Simulation summary

Calculations on SnCe (space group No. 63) (keeping the CeGa lattice) with GGA-PBEsol yield a mean distance to the nearest neighbour of 2.920 Å and a mean distance from the Sn site to its 2 nearest neighbours of 2.844 Å.

Calculations on ordered HfS1.25Te0.75 (space group No. 156) with LDA (remark: doubtful: it includes the strain energy of another functional's geometry) yield an energy of formation of -1.38 eV/atom.